| crystal | symmetry | system | functional | remark | result |
|---|---|---|---|---|---|
| MgO (magnesium oxide) | Fm$\bar{3}$m, No. 225 | primary knock-on oxygen atom, 184-atom simulation box at 0 K, one trajectory at recoil energy 35.7 eV, 6 bonded Mg neighbours, knock-on along [0.59 -0.85 -1] at 46° to the direction towards one of them, Mg atom 3.5 Å forward along the recoil axis and 0.8 Å off it | RPBE on r²SCAN geometries | not checked against measurements | stored energy E$_{stored}$ of the displacement damage after structural relaxation 9.80 eV |
| the gas-phase reaction Hf(CH3O)(MeCp)2(CH3) + cyclo[NHSiH2NHSiH2] → Hf(NHSiH2NHSiH2OCH3)(MeCp)2(CH3) | - | second reactant: a molecular model of a silazane ring of two Si; surface modeled: silicon nitride | ωB97M-V//ωB97X-D3(BJ) | not checked against measurements; a structure keeps a stray imaginary mode | TS enthalpy at 298 K relative to separated reactants (singlet pathway, step 2 of 2) -68.2 kJ/mol |
| the gas-phase dissociative ionization e⁻ + SbBr2 → SbBr⁺ + Br + 2 e⁻ | - | - | B2GP-PLYP-D3(BJ)//ωB97X-D3(BJ) | not checked against measurements | thermodynamic threshold (T = 0 K) 10.83 eV |
| adsorbed Al cluster of size n = 2 on Pt(111) | - | lowest-energy 2D structure, lying flat | r²SCAN+rVV10 | the program warned about an electronic state | shortest Al-Al bond length in the cluster 2.83 Å; closest contact with a surface Pt atom 2.40 Å; Σq_Bader over the cluster atoms 2.96 e; total Hirshfeld spin moment of the cluster 0.0 μ_B; metal–support adhesion energy of the whole cluster, with the free cluster held in its adsorbed shape (positive if bound) 8.82 eV |
| freestanding HfO$_{2}$ membrane with (110) faces and 8 cation layers, derived from the tetragonal P42/nmc polymorph | - | hkl relative to a 3.6 Å × 3.6 Å × 5.2 Å cell, unpassivated | r²SCAN+rVV10 | not checked against measurements; it may have no barrier to the lower form; only metastable | average net cation charge from Bader analysis in cation layer 1 from the surface, mean of both surfaces 2.59 e; average net cation charge from Bader analysis in cation layer 2 from the surface, mean of both surfaces 2.66 e; average net cation charge from Bader analysis in cation layer 3 from the surface, mean of both surfaces 2.67 e; average net cation charge from Bader analysis in cation layer 4 from the surface, mean of both surfaces 2.67 e |
| dissociative attachment of a free electron to HfCl(NH$_{2}$)$_{3}$ (gas phase, products Hf(NH$_{2}$)$_{3}$⁻ and Cl) | - | - | CCSD(T)//ωB97X-D3(BJ) | not checked against measurements | thermodynamic threshold (T = 0 K) 5.05 eV |
| aqueous conversion of [Mn(C2H2N3)(H2O)5]⁺ (octahedral, sextet, ligand bound by 1 ring N) to [Mn(C2H3N3)(OH)(H2O)3]⁺ (trigonal bipyramidal, sextet, ligand bound by 1 ring N, protonated at ring N) | - | balanced by liquid water; ligand, in any protonation state: 1,2,4-triazole | r²SCAN-D4/SMD//B3LYP-D4 with no outer waters | not checked against measurements | change in standard Gibbs free energy at 25 °C 26.3 kJ/mol |
| gaseous GeH2(OH)2 | - | name: dihydroxygermane | ωB97M-V//ωB97X-D3(BJ) | - | proportion of O 2p character in the vertically ionised molecular orbital 82 %; proportion of H 1s character in the vertically ionised molecular orbital 13 %; RMS radius of the orbital vacated by vertical ionization 1.8 Å |
| tetragonal P42/nmc Hf$_{0.5}$Zr$_{0.5}$O$_{2}$ with Be substituting 6.25% of the cation sites and charge-compensating vacancies on 3.12% of the O sites | - | fully relaxed, single Hf$_{15}$Zr$_{15}$Be$_{2}$O$_{62}$ SQS | r²SCAN+rVV10 | - | ECN(Be) 4.0; mean bond length of beryllium atoms 1.681 Å; ECN(Hf) 6.4; mean bond length of hafnium atoms 2.126 Å; ECN(Zr) 6.7; mean bond length of zirconium atoms 2.145 Å |
| TiC(100)-supported Co_3 cluster (bare support) | - | most stable structure located, not reacted with the substrate | r²SCAN+rVV10 | this method missed its lab check | energy gain per atom on clustering of isolated adatoms (positive if clustering is favorable) 0.70 eV; reaction energy for cluster(N) → cluster(N−1) + isolated adatom, all adsorbed 1.21 eV; cluster binding energy per atom with respect to atoms in vacuum (> 0 if bound) 3.66 eV |
| polar orthorhombic (Pca2_1) Hf$_{0.5}$Zr$_{0.5}$O$_{2}$, W on 6.25% of cation sites, compensating cation vacancies on 3.12% of cation sites | - | no applied stress, one quasirandom Zr$_{15}$Hf$_{14}$W$_{2}$O$_{64}$ supercell, single-domain homogeneous reversal by way of the T phase (P4_2/nmc) | r²SCAN+rVV10 | the tetragonal structure is distorted | mean anion displacement relative to the cations 0.580 Å; average dynamical charge per anion along the switching path -1.95 e |
| loss of one H atom from adsorbed CH$_{2}$CHO to the Cu(111) surface, leaving CHCHO* and H* | - | - | harmonic transition-state theory on RPBE//rev-vdW-DF2 | - | log10 k$_{fwd}$ (s⁻¹) at 200 °C 1.5; log10 k$_{fwd}$ (s⁻¹) at 300 °C 3.5; log10 k$_{fwd}$ (s⁻¹) at 400 °C 4.9; log10 k$_{b}$ (s⁻¹ per site, unit coverages) at 300 °C 5.8 |
| bare tungsten(110) | - | reaction HfCl4 → HfCl3* + Cl* at a full inhibitor layer of butylphosphonic acid (bound by BuPO3H2 → PC4H10O3* + ½ H2; 5.4 per nm²), 1.48 nm² supercell, gas pressure 10 Pa | transition-state theory on rev-vdW-DF2//r²SCAN+rVV10 | not checked against measurements; from a constrained structure, not a true saddle; includes a rearrangement of the surface; the inhibitors move aside, over an unknown barrier; the product can fall back, so it assumes a further step that takes 1 s; the top may be a constrained point on the way into the layer; with estimated vibrations | log10 of the net turnover frequency in s⁻¹ at 150 °C, neglecting competing reactions -20.3; log10 of the net turnover frequency in s⁻¹ at 250 °C, neglecting competing reactions -16.6; log10 of the net turnover frequency in s⁻¹ at 350 °C, neglecting competing reactions -14.2 |
| β-silicon nitride | - | defect pair of a nitrogen vacancy and a germanium-for-silicon substitution, charge -3, on the N site with 3 Si at 1.73 to 1.74 Å, atom: N with 2 Si at 1.66 Å and 1 Ge at 2.24 Å, 1.9 Å from the defect | r²SCAN ΔSCF | such values missed their lab check | nitrogen 1s core-electron binding energy minus its value at the same site in the defect-free lattice -3.35 eV; N 1s BE shift referenced to the mean over N sites in the pristine host -3.25 eV; initial-state N 1s binding-energy shift with respect to the corresponding site in the pristine crystal -2.84 eV; screening contribution to the N 1s binding-energy shift with respect to the corresponding site in the pristine crystal -0.51 eV |
| α-cristobalite SiO$_{2}$(101) surface with 4.9 single silanol groups per nm² | - | surface O atom (bonded to Si, and to Ta of the adsorbate; 0.3 Å below the adsorbate-free surface's top heavy atom) beside the adsorbed product of the step O-TaCl4* + H2O → O-TaCl3(OH)* + HCl (earlier: TaCl5 binds at O-H and loses Cl as HCl), at a coverage of 0.61/nm² | r²SCAN+rVV10 | the product may have lower forms | interatomic distance between bonded O and Si atoms 1.65 Å; O–Ta bond length to the adsorbate 1.88 Å |
| adsorbed F$_{2}$ on the NH-terminated TiN(111) surface, with NH groups occupying all of the next N positions | - | coverage 1.08 per nm², reacted: split into 2 × F (on Ti), 1 F-F bond opened | rev-vdW-DF2 | not checked against measurements; an idealized termination | reactive adsorption energy from the gas (negative if exothermic) -6.62 eV |
| H-adsorbed Al(110) (θ = 2.2 H/nm², initially adsorbate-free surface) | - | surface area of 0.90 nm² per cell | r²SCAN+rVV10 | from a provisional projection | average ICOHP of the H-Al bonds for added H coordinated to 1 Al -5.40 eV; avg. H-Al bond order from ICOBI, added H on 1 Al 0.85 |
| dissociative ionization of gas-phase FeI$_{3}$ by electron impact to give FeI$_{2}$⁺ + I + 2e⁻ | - | - | r²SCAN-D4//ωB97X-D3(BJ) | not checked against measurements; includes a large, rough spin-orbit shift; a ground state's spin is unsure | thermodynamic threshold (T = 0 K) 10.54 eV |
| amorphous InGaZnO4 (cooled at 270 K/ps) | - | Ga atom (bonded to 4 O; 3.82 Å from the defect) at an O vacancy holding one H (charge +1; as H on metal; the missing O was bonded to 1 In and 3 Zn; nearest metals Zn at 1.9 Å, Zn at 1.9 Å, Zn at 2.3 Å, In at 2.4 Å and Ga at 3.6 Å) | LAK on r²SCAN geometries | such values missed their lab check; a learned potential made the glass | ⁷¹Ga QCC (C_Q) 13.5 MHz |
| dissociation of SiI$_{2}$N(CH$_{3}$)$_{2}$* into SiIN(CH$_{3}$)$_{2}$* and I* on Si-terminated hexagonal MoSi$_{2}$(10$\bar{1}$1) | - | - | rev-vdW-DF2 | not checked against measurements; the surface itself rearranges | reaction energy for separately adsorbed reactants and products -0.94 eV |
| NiAl (nickel monoaluminide) | Pm$\bar{3}$m, No. 221 | suspended (110)-oriented film, 4.05 nm in thickness,, decomposed using atomic-sphere projections, conduction along [001] at 300 K, film of 20 atomic planes | r2SCAN meta-GGA | - | ballistic conductance projected onto layer 7 from the top (Al + Ni), normalized to the total 4.9 %; ballistic conductance projected onto layer 8 from the top (Al + Ni), normalized to the total 4.8 %; ballistic conductance projected onto layer 9 from the top (Al + Ni), normalized to the total 4.8 %; ballistic conductance projected onto layer 10 from the top (Al + Ni), normalized to the total 4.9 % |
| Ti at the Σ5 (310)[001] symmetric tilt grain boundary in fcc Ir | - | substituting for Ir, 1.07 solute atoms per nm² | LAK + Landauer transport | the same calculation in r2SCAN missed its lab check on pure metals' clean boundaries; may not be converged | ΔRA relative to the clean boundary 0.057 fΩ m²; resistance–area product (RA) 0.876 fΩ m²; mean electron reflection probability 63.8 %; area-normalised Landauer conductance, G/A 0.7282 ×10¹⁵ S/m² |
| ZrN | Fm-3m | Pt migration by the vacancy mechanism, on N's site, paired with a vacancy of N | r2SCAN meta-GGA | - | Bader charge on Pt at the saddle point -1.93 e; local magnetic moment on Pt in the transition state 0.0 μ_B; transition-state relaxation volume 25.5 Å3; shortest Pt–Zr separation in the transition-state geometry 2.49 Å |
| vacancy-compensated Ba-doped Pca2₁ ZrO$_{2}$, Ba on 3.12% of cation sites and vacancies on 1.56% of O sites | - | (111) film, -1% biaxial strain, Zr$_{31}$BaO$_{63}$ SQS cell, homogeneous polarization switching with polar and spacer layers interchanged | r²SCAN+rVV10 | - | mean anion displacement relative to the cations 0.549 Å; average dynamical charge per anion along the switching path -1.97 e |